Computed values

Task: estimate the vdW-DF result for a phosphorus dopant on a selenium site (PSe) (site 2 of 2) in ordered ZnS0.375Se0.25Te0.375 (Pm, monoclinic) (1 of 4 replaced) (remark: doubtful: it includes the strain energy of another functional's geometry).
Answer: substitution energy E_sub 1.5 eV

Q: What does PBEsol give for cubic spinel zinc germanate?
A: The electron effective mass m* is 0.23 mₑ.

Q: What does HSE06+D3(BJ) give for SnPtSe4 (C2/m, monoclinic)?
A: The computed maximum gap around the Fermi energy is 0.798 eV and the computed energy gap between occupied and unoccupied states is 0.798 eV.

Task: estimate the PBEsol result for SrEu2Ag6Si6 (Fmmm, orthorhombic).
Answer: N(E) within ~0.4 eV of E_F 1.129 states/eV per atom, spin polarisation in the vicinity of the Fermi level 75.29 %, largest single-site spin moment (m_max) 6.460 μ_B and ΔH_mix relative to EuAg2Si2 (I4/mmm) and SrAg2Si2 (I4/mmm) 1.819 meV atom⁻¹

Q: What does PBEsol+SOC give for VPd3 (P63/mmc)?
A: The magnetic moment per atom is 0.3 Bohr magnetons per atom.

Task: estimate the MS1 result for MnNi3Te4 (P-43m) (remark: not the ground state; doubtful: it includes the strain energy of another functional's geometry).
Answer: formation enthalpy -0.2 eV/atom

Q: What does PBEsol give for NbRu5Al4 (P4/mmm, tetragonal)?
A: The V/N is 14 Å³/atom.

Q: What does r2SCAN give for a magnesium dopant on a sodium site (MgNa) in NaLaOsH6 (F-43m, cubic) (1 of 8 replaced)?
A: The unit cell dimension a is 7.314 Å, the mean dopant-site bond length (CN = 12) is 2.517 Å and the ΔV/V (per-atom volumes) is -0.553 %.

Task: estimate the PBEsol result for a calcium dopant on a magnesium site (CaMg) (site 2 of 3) in Mg6LaCu2 (P4/mmm, tetragonal) (1 of 24 replaced).
Answer: substitution energy E_sub 0.2 eV

Task: estimate the MACE-MPA-0 (machine-learned potential) result for neutral hydrogen at an interstitial site (H_{i}) in Rb2Mg3GeP4 (C222, orthorhombic) (30-site supercell, all Δμ = 0 relative to the elemental phases).
Answer: formation energy 0.1 eV

Task: estimate the PBEsol result for the (100) Co3Pt3Ni2 surface (Immm, orthorhombic) (5.4 Å thick film).
Answer: average nearest-neighbor distance 2.500 Å, geometric slab thickness excluding atomic radii 3.563 Å and minimum interatomic distance 2.461 Å

Q: What does HSE06 give for RuRhAl2 (P4/mmm, tetragonal)?
A: The V/N is 13 Å³/atom.

Task: estimate the GAM result for the (110) surface of Ti4Ta4W3 (C2/m) (13.4 Å film).
Answer: N(E) within ~0.2 eV of E_F 1.202 states/eV per atom

Task: estimate the HSE06 result for a neutral V-on-Ta antisite (site 2 of 3) in VTaC2 (P4mm) (48-atom cell, from the pure elements) (remark: doubtful: it includes the strain energy of another functional's geometry).
Answer: formation energy 0.4 eV

Q: What does HSE06 give for Se substituting for At (2-fold site) in a sheet of LaAt3 (1 in 24)?
A: The computed maximum gap around the Fermi energy is 2.449 eV and the computed energy gap between occupied and unoccupied states is 0.000 eV.

Task: estimate the HSE06 result for a neutral Zr-on-Ba antisite in Ba2LaZrO6 (C2/m) (30-atom cell).
Answer: N(E) within ~0.4 eV of E_F 0.506 states/eV per atom

Q: What does PBEsol give for the (100) surface of Ta8Pd (I4/mmm) (19.3 Å film)?
A: The N(E) within ~0.2 eV of E_F is 0.926 states/eV per atom.

Task: estimate the PBEsol result for a hafnium dopant on a scandium site (HfSc) in CaScSn6 (P4/mmm, tetragonal) (1 of 4 replaced).
Answer: N(E) within ~0.4 eV of E_F 0.479 states/eV per atom

Q: What does r2SCAN+SOC give for a neutral vacant phosphorus site (VP) (site 4 of 5) in ordered Ta0.25Nb0.75P (P1, triclinic) (32-site supercell, all Δμ = 0 relative to the elemental phases) (remark: doubtful: it includes the strain energy of another functional's geometry)?
A: The formation energy is 4.4 eV.

Q: What does r2SCAN give for Ta4VS8 (Cm)?
A: The average distance between V and its 6 nearest neighbours is 2.474 Å and the average distance between Ta and its 6 nearest neighbours is 2.508 Å.

Task: estimate the r2SCAN result for CoNi3 (R-3m, rhombohedral).
Answer: magnetic moment per atom 1.0 Bohr magnetons per atom
Measurements on Co0.25Ni0.75 (alloy, Fm-3m) find a saturation moment per atom of 0.89 μB.

Q: What does PET-OMAD-S (machine-learned potential) give for the (110) surface of Sr2GeN2 (Cmce) (4.8 Å film)?
A: The surface formation energy is 0.7 J m-2.

Q: What does PBEsol give for Pd16ON31 (R3, rhombohedral)?
A: The computed energy gap between occupied and unoccupied states is 0.000 eV.

Task: estimate the r2SCAN+D4 result for neutral lithium on the sodium site (LiNa) in ordered Na0.5Li0.5HS (C2, monoclinic) (24-site supercell, all Δμ = 0 relative to the elemental phases) (remark: doubtful: it includes the strain energy of another functional's geometry).
Answer: formation energy 0.0 eV

Task: estimate the HSE06 result for the (11-20) Co5Cu surface (P-6m2, hexagonal) (3.7 Å thick film) (remark: doubtful: the run may have ended in a false, metastable or unconverged electronic or spin state).
Answer: magnetic moment per atom 1.7 Bohr magnetons per atom

Q: What does N12 give for La2PdGe2 (C2/m, monoclinic)?
A: The N(E) within ~0.4 eV of E_F is 0.692 states/eV per atom.

Task: estimate the HSE06 result for the (100) RbSr2TaO5 surface (Immm, orthorhombic) (8.0 Å thick film).
Answer: computed VBM–CBM gap 3.5 eV

Task: estimate the MACE-MPA-0 (machine-learned potential) result for YIr2O6 (P-31m) (remark: not the ground state).
Answer: bulk elastic modulus 132 GPa

Q: What does r2SCAN+rVV10 give for a sheet of Sb2STe2 (R-3m) (1 layer)?
A: The electron effective mass m* is 0.11 mₑ.

Task: estimate the WC result for the (110) In2Ti2O7 surface (C2/m, monoclinic) (10.4 Å thick film).
Answer: ionisation energy 7.0 eV

Task: estimate the HISS result for the (001) CoNiSi surface (Pnma, orthorhombic) (3.5 Å thick film).
Answer: N(E) within ~0.2 eV of E_F 0.282 states/eV per atom, spin polarisation in the vicinity of the Fermi level 8.18 % and largest single-site spin moment (m_max) 1.793 μ_B

Q: What does r2SCAN+SOC give for the (100) surface of TaW4 (I4/m) (10.7 Å film)?
A: The N(E) within ~0.2 eV of E_F is 0.682 states/eV per atom.